1. orthorhombic ordered CdS0.75Se0.25 (space group Amm2), +3% [010] uniaxial strain, lateral dimensions fixed: GGA-PBE mean nearest-neighbor separation 2.609 Å, shortest Cd nearest-neighbour distance 2.596 Å, longest Cd–neighbour distance in the first coordination sphere 2.694 Å
2. VWC2 (space group R-3m), on the lattice of TaWC2: GGA-PBEsol mean nearest-neighbor separation 2.188 Å, average V-site bond length (6 nearest neighbors) 2.180 Å
3. tetragonal Ba2CeZrO6 (space group P4/mmm), +2.4% [110] uniaxial strain, lateral dimensions fixed: GGA-PBEsol mean nearest-neighbor separation 2.305 Å, shortest Ba nearest-neighbour distance 3.044 Å, longest Ba–neighbour distance in the first coordination sphere 3.085 Å
4. hexagonal Ta4MnS8 (space group P63/mmc), [1-100], [11-20] shear strain component = +3%: GGA-PBEsol (remark: not the ground state) mean nearest-neighbor separation 2.413 Å, shortest S nearest-neighbour distance 2.375 Å, longest S–neighbour distance in the first coordination sphere 2.486 Å
5. ilmenite TiFeO3, [1-100], [0001] shear strain component = +4.5%: GGA-PBEsol mean nearest-neighbor separation 1.915 Å, shortest Fe nearest-neighbour distance 2.004 Å, longest Fe–neighbour distance in the first coordination sphere 2.210 Å
6. tetragonal Li4BiH4 (space group I4/m): GGA-PBEsol (remark: doubtful) mean nearest-neighbor separation 1.971 Å, unit-cell parameter c 3.703 Å
7. hexagonal Tl3ClBr2 (space group P-6m2), [0001], [1-100] shear strain component = +1.12%: GGA-PBEsol mean nearest-neighbor separation 3.203 Å, shortest Cl nearest-neighbour distance 3.151 Å, longest Cl–neighbour distance in the first coordination sphere 3.187 Å
8. Ti2CuAl (space group Pmmm), +1.5% shear strain between [001] and [100]: GGA-PBE mean nearest-neighbor separation 2.658 Å, shortest Ti nearest-neighbour distance 2.633 Å, longest Ti–neighbour distance in the first coordination sphere 2.909 Å
9. orthorhombic ZrSi3O8 (space group Fmm2), (100) plane strained biaxially by +3%, remaining dimensions unchanged: r²SCAN mean nearest-neighbor separation 1.666 Å, shortest Si nearest-neighbour distance 1.631 Å, longest Si–neighbour distance in the first coordination sphere 1.648 Å
10. trigonal BeZnS2 (space group P3m1), (0001) plane strained biaxially by +3%, remaining dimensions unchanged: GGA-PBE mean nearest-neighbor separation 2.209 Å, shortest Zn nearest-neighbour distance 2.341 Å, longest Zn–neighbour distance in the first coordination sphere 2.366 Å
11. Cr3ZrCN3 (space group P3m1), on the lattice of Cr3RuCN3: GGA-PBEsol mean nearest-neighbor separation 1.994 Å, average Zr-site bond length (6 nearest neighbors) 2.248 Å
12. NaCl-type calcium monoselenide, +2.4% [111] uniaxial strain, lateral dimensions fixed: GGA-PBEsol mean nearest-neighbor separation 2.961 Å, shortest Ca nearest-neighbour distance 2.961 Å, longest Ca–neighbour distance in the first coordination sphere 2.961 Å